Calculated properties

Compound, Space group, Case, Method, Remark, Result
GeSi3, "P-4m2, tetragonal", "molybdenum interstitial defect, an ordered alloy, with the pure elements as reservoirs", rev-vdW-DF2 with HSE06 band edges, a lower state may be missing; not checked against measurements, E_form (EF at midgap) 2.49 eV; preferred defect charge q with the electron chemical potential at mid-gap 0.00 e
clean In2O3(111) surface of the bixbyite phase, -, "reaction InCl3(PEt3)* + PEt3(g) → InCl3(PEt3)2* at a top In atom (originally bonded to 5 O), 1.78 nm² cell", ωB97M-V//r²SCAN+rVV10, not checked against measurements; a state may be metastable, ΔE_uptake of the ligand -0.97 eV